First-principles data

CaYNiGa3 (I-4m2); GGA-PBEsol; volume: 20 Å³/atom
Cd2InGaGe2N6 (P1), carriers: electrons; HSE06 with spin-orbit coupling where it matters, over all directions; electron effective mass: 0.17 m_e